Relaxed structures from a DFT study of the reaction SiH4(g) → SiH3* + H* (dissociative adsorption) at the two atoms of one dimer (bare Si and bare Si) on clean Si(001)-2×1, with one Ga atom in the nearest like top site that isn't bonded to the site

They can include metastable forms and reference structures, such as a clean host or a free molecule. Learned potentials proposed many of the starting structures, and made any amorphous part.

A slab (GaH36Si112, net moment 1 μB), relaxed in r2SCAN+rVV10 with the first 64 atoms held:
149
Lattice="15.3748 0 0 0 15.3748 0 0 0 25" pbc="T T F"
H 1.922 0.789 6
H 5.766 0.789 6
H 9.609 0.789 6
H 13.453 0.789 6
H 1.922 3.055 6
H 5.766 3.055 6
H 9.609 3.055 6
H 13.453 3.055 6
H 1.922 4.633 6
H 5.766 4.633 6
H 9.609 4.633 6
H 13.453 4.633 6
H 1.922 6.899 6
H 5.766 6.899 6
H 9.609 6.899 6
H 13.453 6.899 6
H 1.922 8.476 6
H 5.766 8.476 6
H 9.609 8.476 6
H 13.453 8.476 6
H 1.922 10.742 6
H 5.766 10.742 6
H 9.609 10.742 6
H 13.453 10.742 6
H 1.922 12.32 6
H 5.766 12.32 6
H 9.609 12.32 6
H 13.453 12.32 6
H 1.922 14.586 6
H 5.766 14.586 6
H 9.609 14.586 6
H 13.453 14.586 6
Si 1.922 1.922 6.968
Si 5.766 1.922 6.968
Si 9.609 1.922 6.968
Si 13.453 1.922 6.968
Si 1.922 5.766 6.968
Si 5.766 5.766 6.968
Si 9.609 5.766 6.968
Si 13.453 5.766 6.968
Si 1.922 9.609 6.968
Si 5.766 9.609 6.968
Si 9.609 9.609 6.968
Si 13.453 9.609 6.968
Si 1.922 13.453 6.968
Si 5.766 13.453 6.968
Si 9.609 13.453 6.968
Si 13.453 13.453 6.968
Si 0 1.922 8.327
Si 3.844 1.922 8.327
Si 7.687 1.922 8.327
Si 11.531 1.922 8.327
Si 0 5.766 8.327
Si 3.844 5.766 8.327
Si 7.687 5.766 8.327
Si 11.531 5.766 8.327
Si 0 9.609 8.327
Si 3.844 9.609 8.327
Si 7.687 9.609 8.327
Si 11.531 9.609 8.327
Si 0 13.453 8.327
Si 3.844 13.453 8.327
Si 7.687 13.453 8.327
Si 11.531 13.453 8.327
Si 3.885 -0.001 9.67
Si 7.655 0.003 9.68
Si 11.566 0.002 9.695
Si 15.34 0 9.689
Si 3.882 3.845 9.692
Si 7.659 3.837 9.707
Si 11.559 3.841 9.689
Si 15.33 3.846 9.67
Si 3.892 7.689 9.672
Si 7.65 7.687 9.678
Si 11.567 7.69 9.693
Si 15.344 7.69 9.689
Si 3.873 11.528 9.685
Si 7.647 11.532 9.69
Si 11.571 11.531 9.674
Si 15.33 11.529 9.669
Si 1.937 0.001 10.938
Si 1.904 3.846 10.935
Si 1.944 7.687 10.937
Si 9.599 7.674 10.95
Si 1.903 11.53 10.937
Si 9.619 11.519 10.941
Si 9.602 0.021 10.964
Si 9.62 3.835 10.993
Si 5.764 0.002 11.114
Si 13.455 3.857 11.118
Si 5.766 7.682 11.123
Si 13.46 7.692 11.145
Si 5.754 11.515 11.141
Si 13.455 11.524 11.118
Si 13.458 0.005 11.15
Si 5.764 3.855 11.158
Si 1.919 1.924 12.262
Si 1.926 5.765 12.265
Si 9.585 5.772 12.297
Si 1.925 9.609 12.263
Si 9.609 9.605 12.272
Si 1.918 13.452 12.261
Si 9.624 13.456 12.254
Si 9.602 1.897 12.36
Si 5.741 1.907 12.531
Si 13.47 1.946 12.533
Si 13.446 5.77 12.54
Si 5.769 9.592 12.546
Si 13.453 9.619 12.546
Si 13.473 13.434 12.528
Si 5.725 13.454 12.514
Si 5.787 5.789 12.56
Si 7.753 13.437 13.741
Si 3.728 1.815 13.795
Si 7.718 1.917 13.826
Si 0.108 2.044 13.798
Si 0.102 5.655 13.788
Si 11.423 5.663 13.789
Si 3.747 5.88 13.794
Si 7.791 5.904 13.831
Si 3.74 9.495 13.799
Si 7.789 9.468 13.812
Si 0.108 9.721 13.792
Si 11.417 9.704 13.786
Si 0.11 13.338 13.8
Si 11.451 13.333 13.77
Si 3.724 13.563 13.801
Si 11.502 2.133 13.855
Si 0.977 0.005 14.526
Si 10.753 0.049 14.514
Si 2.862 3.853 14.531
Si 0.989 7.685 14.516
Si 2.859 11.525 14.534
Si 8.694 11.468 14.519
Ga 8.711 3.899 14.747
Si 10.583 7.681 14.651
Si 8.462 15.353 14.843
Si 10.915 11.529 15.244
Si 3.2 0.005 15.256
Si 0.635 3.853 15.259
Si 3.204 7.685 15.254
Si 8.286 7.699 15.309
Si 0.634 11.526 15.263
Si 11.078 3.909 15.356
H 13.616 7.602 15.973
H 11.223 7.661 16.403
Si 12.613 7.7 17.057
H 12.678 8.996 17.762
H 12.655 6.54 17.969
